First-principles data

compound & system & theory & remark & result \\
\hline
La,Y-codoped polar orthorhombic (Pca2_1) HfO$_{2}$ with La on 6.25% and Y on 6.25% of the cation sites and compensating vacancies on 3.12% of the O sites & zero pressure, single Hf$_{28}$La$_{2}$Y$_{2}$O$_{62}$ SQS realization, lowest switching path found with all atoms free to move independently, 32 f.u. & HSE06 on r2SCAN+rVV10 geometries & - & calculated energy band gap (at the transition state) 5.54 eV \\
bilayer van der Waals heterostructure of HfSe$_{2}$ on GaSe in the antiparallel AbbA CbA configuration & site order bottom to top, uppercase = anion, coherently strained layers & DFT-LDA & not checked against measurements & calculated energy band gap 0.34 eV \\
anatase phase of TiO$_{2}$ & film orientation: (101), biaxial strain: +3%, SG: C2/m & HSE06 on r2SCAN+rVV10 geometries & not checked against measurements & calculated energy band gap 3.72 eV \\
180° DW on (10$\bar{1}$0) in wurtzite-type MgTe & zigzag polarity-inversion boundary (IDB*), -3% strain along both axes perpendicular to the polar axis & HSE06 on r2SCAN+rVV10 geometries & not checked against measurements; small changes of the gap are unreliable & calculated energy band gap (of a single domain, on the supercell's k-mesh) 3.27 eV; calculated energy band gap (with the walls, on the supercell's k-mesh) 3.29 eV; valence-band offset relative to a single domain 0.01 eV; CBM shift with respect to the single domain 0.03 eV \\